gaseous LaCl3(NHMe2), name: trichloro(dimethylamine)lanthanum
functional: ωB97X-D3(BJ)
ZPVE: 2.673 eV

gaseous Mo(NtBu)Me2⁺, doublet, cation of: (tert-butylimido)dimethylmolybdenum
functional: ωB97X-D3(BJ)
ZPVE: 5.389 eV

gaseous Ru(O2CH)3⁻, singlet, anion of: tris(formato)ruthenium
functional: ωB97X-D3(BJ)
ZPVE: 1.963 eV

gaseous Hf(O)H2⁺, doublet, rearranged, cation of: dihydridooxohafnium
functional: ωB97X-D3(BJ)
ZPVE: 0.493 eV

gaseous SnMe3(NSi2H6)⁻, doublet, anion of: (disilylamido)trimethyltin
functional: ωB97X-D3(BJ)
remark: the ion is at best metastable
ZPVE: 4.405 eV

gaseous FeCp2, name: bis(cyclopentadienyl)iron
functional: ωB97X-D3(BJ)
ZPVE: 4.680 eV

gaseous Ta(tBu)F4, name: (tert-butyl)tetrafluorotantalum
functional: ωB97X-D3(BJ)
ZPVE: 3.554 eV

gaseous IrO2Br, name: bromodioxoiridium
functional: ωB97X-D3(BJ)
ZPVE: 0.192 eV

gaseous In(O)H, name: hydridooxoindium
functional: ωB97X-D3(BJ)
ZPVE: 0.238 eV

gaseous Ir(Me-amd)2, name: bis(N,N'-dimethylacetamidinato)iridium
functional: ωB97X-D3(BJ)
ZPVE: 7.181 eV

gaseous Mo(NtBu)Me2, name: (tert-butylimido)dimethylmolybdenum
functional: ωB97X-D3(BJ)
ZPVE: 5.328 eV

gaseous GeMe(vinyl)⁺, doublet, cation of: methyl(vinyl)germanium
functional: ωB97X-D3(BJ)
ZPVE: 2.126 eV

gaseous CClBr2⁻, singlet, anion of: dibromochloromethyl radical
functional: ωB97X-D3(BJ)
ZPVE: 0.134 eV

gaseous VS, name: vanadium monosulfide
functional: ωB97X-D3(BJ)
ZPVE: 0.036 eV
ω_harm: 578 cm⁻¹

gaseous Ru(allyl)Cl(CO)3⁺, doublet, cation of: (allyl)tricarbonylchlororuthenium
functional: ωB97X-D3(BJ)
ZPVE: 2.704 eV

gaseous IrCp(cod)⁻, doublet, anion of: (1,5-cyclooctadiene)(cyclopentadienyl)iridium
functional: ωB97X-D3(BJ)
remark: the ion is at best metastable
ZPVE: 7.183 eV